DFT results

Q: What does rev-vdW-DF2 give for H* on Ru(101̄5) with 8.9 pre-adsorbed O* per nm² (A = 1.35 nm²) (remark: the search may have missed a lower arrangement of the layer)?
A: The shortest interfacial H–Ru bond, adsorbate H to surface Ru is 1.79 Å.